{"formula": "Ag2CuIn4 (100) surface", "sg": "C2/m", "case": "11.9 Å thick film", "xc": "MACE-MPA-0 (machine-learned potential)", "surface energy [J/m2]": 0.67}
{"formula": "Sc5ZrRh4 (110) surface", "sg": "P4/mmm", "case": "6.8 Å thick film", "xc": "DFT-LDA", "remark": "doubtful", "density of states within about 0.2 eV of the Fermi level [states/eV per atom]": 0.822}
{"formula": "ZrZnInAl", "sg": "Pmmm", "case": "Mg substituting for In, 1 in 8", "xc": "BEEF-vdW", "remark": "doubtful: it includes the strain energy of another functional's geometry", "substitution energy [eV]": -0.22}
{"formula": "NbPtSi2", "sg": "P4/nmm", "xc": "SOGGA", "density of states within about 0.4 eV of the Fermi level [states/eV per atom]": 0.442}
{"formula": "Lu2Ni2In (100) surface", "sg": "P4/mbm", "case": "3.6 Å thick film", "xc": "HISS+SOC", "remark": "doubtful", "work function [eV]": 3.05}
{"formula": "Zr3Ru4Ga", "sg": "R-3m", "xc": "r2SCAN-L", "density of states within about 0.4 eV of the Fermi level [states/eV per atom]": 0.402}
{"formula": "Rh3Ni4", "case": "thin (001)-oriented layer, approximately 12 Å thick, {100} in cubic notation, with cobalt replacing the outermost rhodium", "xc": "r2SCAN meta-GGA", "net magnetic moment [μB/atom]": 1.13}
{"formula": "ordered Na0.75Li0.25I", "sg": "Cmmm", "xc": "r2SCAN meta-GGA", "lattice constant a [Å]": 9.008, "lattice constant b [Å]": 12.72, "lattice constant c [Å]": 4.491}